[optB88-vdW//rev-vdW-DF2] CHCC* → CH* + C2* on Al-terminated Al3Ta(110) (remark: the same calculation in rev-vdW-DF2 missed its lab check): activation barrier relative to the adsorbed reactant = 1.98 eV
[RPBE//rev-vdW-DF2] dissociation of adsorbed Ru(CH2CHCHCH2) into Ru* and CH2CHCHCH2* on Ru(0001) (remark: this method puts whole depositions too far uphill): ΔE of reaction with adsorbates at infinite separation = 0.12 eV
[LAK on r2SCAN geometries] a-In-Ga-O (cation ratio In:Ga = 1:5), O atom (bonded to 3 Ga; 2.96 Å from the defect) at interstitial H (charge -1; as a hydroxyl; nearest metals Ga at 2.5 Å, Ga at 2.5 Å, Ga at 2.7 Å, Ga at 3.0 Å and Ga at 3.1 Å) (remark: such values missed their lab check; a learned potential made the glass; metals trap two of the electrons, and in HSE06 such forms are almost never as stable as charge +1; includes a lasting rearrangement of the glass; the sign means little, as η is near 1): ¹⁷O quadrupolar coupling constant C_Q = -3.88 MHz
[ωB97M-V//r2SCAN+rVV10] OH-terminated amorphous Al2O3 (7.2 OH nm⁻²), reaction O-H* + B2H6 → O-B2H5* + H2, 1.11 nm² cell (remark: r2SCAN+rVV10 missed its lab check on barriers; a higher saddle may lie on the way; one patch of a glass that a learned potential made; other bonds change too; the slab has a lower form): energy of the transition state with respect to the separated reactants = 0.38 eV
[HSE06 on r2SCAN geometries] amorphous indium gallium zinc oxide with an atomic ratio of In:Ga:Zn = 1:1:4, Ga atom (bonded to 4 O; 3.35 Å from the defect) at an O vacancy holding one H (charge +1; as H on metal; the missing O was bonded to 4 Zn; nearest metals Zn at 1.9 Å, Zn at 2.1 Å, Zn at 2.4 Å, Zn at 2.8 Å and Zn at 2.9 Å) (remark: such values missed their lab check; a learned potential made the glass): ⁷¹Ga QCC (C_Q) = 15.7 MHz
[DD-PBE0 on HSE06 geometries] diamond cubic Si, Nb on a lattice site, charge 0, spin 1/2, about D2d symmetry, nucleus: Nb with 4 Si at 2.51 to 2.52 Å, part of the defect and with the most spin: spin density integrated over the atom's Voronoi cell = 0.752 electrons
[PBE0-D3(BJ)] gaseous NO: permanent dipole moment = 0.15 D, E(HOMO) = -6.28 eV, theoretical H-L gap = 3.62 eV, zero-point correction = 12.1 kJ mol⁻¹, S° at 298 K = 211 J/(mol K)
[transition-state theory on HSE06-D3(BJ)//r2SCAN+rVV10] SiO2(101) surface (α-cristobalite) bearing 4.9 OH/nm² as single silanols, reaction O-Hf(OMe)3* + H2O → O-Hf(OH)(OMe)2* + MeOH (co-reactant's ligand exchange; following O-H* + Hf(OMe)4 → O-Hf(OMe)3* + MeOH; the grafted Hf is bonded to one O and one OH of the surface), 1.63 nm² cell (remark: r2SCAN+rVV10 missed its lab check on barriers; the products lie above the transition state): lg(k/s⁻¹), adsorbed state → TS, at 100 °C = 8.9, lg(k/s⁻¹), adsorbed state → TS, at 200 °C = 9.6, lg(k/s⁻¹), adsorbed state → TS, at 300 °C = 10.1, lg(k/s⁻¹), adsorbed state → TS, at 400 °C = 10.4
[CCSD(T)//ωB97X-D3(BJ)] PH3⁺ + Mo⁻ ion-pair channel in gas-phase electron–Mo(PH3) collisions (remark: not checked against measurements; a species has a lower, rearranged form): thermochemical reaction threshold ΔE(0 K) = 9.25 eV
[PBEsol on r2SCAN+rVV10 geometries] rutile-phase TiO2 containing 2 Dy in place of Ti and 1 vacant O site per 16 formula units, lowest arrangement found, stress-free, space group P1, the ideal rutile cell's axes a ≤ b (remark: this method missed its lab check; the rutile cell is partly reconstructed; the rutile cell can't hold a distortion that may lower it): ε∞,aa = 6.27, bb component of the electronic dielectric tensor = 6.19, clamped-ion dielectric constant in the c direction = 7.12
[TASK on r2SCAN geometries] heavily antimony-doped Si3Ge (P-4m2) with 4.17% silicon-site substitution (1.5×10²¹ cm⁻³), ordered alloy, periodic array of neutral dopants, site beside 2 Si and 2 Ge, at the undoped r2SCAN lattice, site symmetry mm2, no spin-orbit coupling (remark: not checked against measurements; another form is close in energy, and other methods may prefer it): energy of the conduction valley at 0.33 of the way from Γ to Z relative to the band edge (undoped host) = 0.254 eV, change on doping in the energy of the conduction valley at 0.33 of the way from Γ to Z relative to the band edge = -0.010 eV
[DFT-HSE06] monoclinic HfO2 [P21/c], O vacancy paired with S at the O position, in the lowest form on its migration path (remark: a rival form or path lies close; not checked against measurements): algebraically smallest eigenvalue of Pij, the elastic dipole tensor, in the 0 charge state (positive if the crystal expands) = -5.1 eV, intermediate principal elastic dipole component, charge 0 (sign convention: positive = expansive) = 3.9 eV, largest principal value of the elastic dipole tensor in charge state 0 (positive for lattice expansion) = 20.7 eV
[scalar-relativistic r2SCAN] an isolated pair of neutral Tc and Pd atoms, lowest electronic state found, relative to the separate atoms (remark: not checked against measurements): interatomic potential at 0.7 Å = 950.8 eV, interatomic potential at 0.8 Å = 549.9 eV, interatomic potential at 0.9 Å = 322.8 eV
[r2SCAN on rescaled PBEsol geometries] Fe [Im-3m], cleavage through a sheet of Cu on Fe sites in the (110) plane, 4.55 Cu per nm² or 1 per 4 primitive cells of the plane, neutral cell, cut between atomic planes 1.97 Å apart (remark: not checked against measurements): relaxed cleavage energy (sum over both faces) = 4.66 J m⁻²
[PBEsol ΔSCF on r2SCAN geometries] zinc-blende GaAs [F-43m], N interstitial, charge +1, atom: Ga with 1 N at 1.87 Å and 2 As at 2.35 to 2.36 Å, 1.9 Å from the defect (remark: such values missed their lab check, which had only other elements; one k-point can split like atoms by about 0.3 eV): Ga 2p core-level shift relative to the perfect crystal = 0.48 eV
[scalar-relativistic r2SCAN] an isolated pair of neutral Sr and Cs atoms, lowest electronic state found, spin-unrestricted: twice the total spin projection (2S_z) at 2.4 Å = 1, twice the total spin projection (2S_z) at 2.6 Å = 1, twice the total spin projection (2S_z) at 2.8 Å = 1, twice the total spin projection (2S_z) at 3 Å = 1, twice the total spin projection (2S_z) at 3.25 Å = 1, twice the total spin projection (2S_z) at 3.5 Å = 1
[RPBE ΔSCF on r2SCAN+rVV10 geometries] bare NiAl(110), surface Al atom (bonded to 6 Ni and 2 Al, and to O of the adsorbate; 0.2 Å above the adsorbate-free surface's top heavy atom; one of 2 alike) beside intact adsorbed MoO2Cl2, coverage 1.08 per nm² (remark: its lab check passed, but had no case like this; its calibration, in a metal, may not carry over): Al 2p3/2 binding energy (referenced to the Fermi level, calibrated to one measured line) = 72.87 eV
[PBE0-D3(BJ)//ωB97X-D3(BJ)] gas-phase dissociation SiH3(OiPr) → SiH3 + OiPr (remark: not checked against measurements): bond dissociation energy at 0 K = 4.47 eV
[DFT-r2SCAN] Mo in place of Si at the (011) twin boundary in C54-phase TiSi2, 0.88 solute atoms per nm², with a the shortest axis and c the longest: closest Mo-Si approach = 2.46 Å, closest Mo-Ti approach = 2.55 Å, Bader charge qB of the Mo impurity = -0.15 e, grain boundary expansion relative to the clean boundary, measured along the boundary normal = 0.04 Å
[r2SCAN+rVV10 on rescaled rev-vdW-DF2 geometries] I_Rh defect 4.3 Å below the Rh(111) surface (remark: the same calculation in rev-vdW-DF2 missed its lab check on pure metals; the slab may have a lower magnetic state): E_sub (I from HI(g) − ½H2(g), Rh to Rh(s)) = 2.48 eV
[RPBE//r2SCAN+rVV10] bulk CoCl2 crystal [R-3m], etch reaction CoCl2(s) + CH4(g) → CoCl(CH3)(g) + HCl(g) (remark: only r2SCAN+rVV10 has a lab check's verdict): energy of the overall reaction per atom removed = 2.63 eV
[DD-PBE0 on HSE06 geometries] 4H-SiC, Zn at the Si position, 4H polytype, charge +1, spin 3/2, on the hexagonal site of Si, about C3v symmetry, nucleus: C with 4 Si at 1.88 to 1.89 Å, 2.95 Å from the atom with the most spin, mean of 3 alike: A_iso(¹³C) = 2.70 MHz, anisotropic ¹³C HFC A_aniso (A∥ = A_iso + 2A_aniso) = 1.73 MHz, spin density integrated over the atom's Voronoi cell = 0.047 electrons
[LAK on r2SCAN geometries] amorphous indium gallium zinc oxide with an atomic ratio of In:Ga:Zn = 2:1:1, O atom (bonded to 3 In and 1 Zn; 2.66 Å from the defect) at interstitial H (charge -1; as H on metal; nearest metals In at 1.9 Å, In at 1.9 Å, In at 2.9 Å, Zn at 3.3 Å and Ga at 3.4 Å) (remark: such values missed their lab check; a learned potential made the glass; usually not the lowest form at this charge; the sign means little, as η is near 1): ¹⁷O quadrupolar coupling constant C_Q = -2.51 MHz
[optB88-vdW//r2SCAN+rVV10] clean tantalum (110) surface, butanethiol adsorbed, 1.23 nm² cell (remark: not checked against measurements): energy of molecular adsorption, with negative values meaning bound = -1.77 eV